Compound & System & Functional & Remark & Result \\
\hline
Si$_{4}$O$_{5}$N$_{2}$/Si(001) & Si dangling bond (backed by three Si, a centre of the Pb family) near the interface, 0.9 Å into the Si from interface 1, total charge 0, reaction: Si-H + HF → Si-F + H2 & HISS & one path at one site in one model; not checked against measurements & ΔE$_{TS}$ relative to a lone neutral passivated DB and HF gas 2.21 eV; energy of the final state with respect to the neutral passivated site alone and a free HF molecule 0.09 eV; E(separated products) − E(separated reactants) -0.55 eV \\
gallium dangling bond back-bonded to three nitrogen atoms near the interface of Si$_{3}$N$_{4}$ on polar Al$_{0.25}$Ga$_{0.75}$N faces & 0.6 Å into the Al0.25Ga0.75N from interface 1, the metal face, (0001), of Al0.25Ga0.75N against Si3N4, total charge 0, reaction: Ga-H + HF → Ga-F + H2 & r2SCAN & one path at one site in one model; the bonds that change differ from those named; a doubtful saddle; no saddle lies above both ends; not checked against measurements & ΔE$_{TS}$ relative to a lone neutral passivated DB and HF gas 1.87 eV \\
undercoordinated C atom substituting for Si in the topmost layer and bonded only to three C near the boundary between SiO$_{2}$ and the polar faces of 4H-SiC (model 4) & 0.9 Å into the 4H-SiC from interface 1, the Si face, (0001), of 4H-SiC against SiO2, total charge 0, reaction: C-H + HF → C-F + H2 & r2SCAN+rVV10 & one path at one site in one model; an end point may not be fully relaxed; more than one step, with one saddle converged; a lower spin state wasn't relaxed; not checked against measurements & ΔE$_{TS}$ relative to a lone neutral passivated DB and HF gas 3.82 eV \\
unsaturated Si bond (backing atoms Ge, Ge, O) in the vicinity of the boundary between HfO$_{2}$/SiO$_{2}$ and Si$_{0.75}$Ge$_{0.25}$(001) constrained to the Si in-plane lattice parameter & 0.4 Å into the Si0.75Ge0.25 from interface 4, the lower (001) face of Si0.75Ge0.25 against SiO2, total charge 0, reaction: Si-H + HF → Si-F + H2 & HSE06 & one path at one site in one model; an end point may not be fully relaxed; not checked against measurements & ΔE$_{TS}$ relative to a lone neutral passivated DB and HF gas 1.30 eV; E(separated products) − E(separated reactants) -1.17 eV \\
dangling bond on a silicon atom with two Si and one O nearest neighbors, in the vicinity of the SiO$_{2}$/Si(001) interface & 1.2 Å into the Si from interface 1, total charge 0, reaction: Si-H + HF → Si-F + H2 & RPBE & one path at one site in one model; not checked against measurements & ΔE$_{TS}$ relative to a lone neutral passivated DB and HF gas 1.44 eV; energy of the final state with respect to the neutral passivated site alone and a free HF molecule -1.02 eV; E(separated products) − E(separated reactants) -1.11 eV \\
As dangling bond with one As, one Ga and one In back-bond near the Al$_{2}$O$_{3}$/As-terminated In$_{0.5}$Ga$_{0.5}$As(001) interface & 1.3 Å into the In0.5Ga0.5As from interface 1, the upper As-terminated (001) face of In0.5Ga0.5As against Al2O3, total charge 0, reaction: As-H + HF → As-F + H2 & HSE06 & one path at one site in one model; an end point may not be fully relaxed; more than one step, with one saddle converged; not checked against measurements & ΔE$_{TS}$ relative to a lone neutral passivated DB and HF gas 1.59 eV \\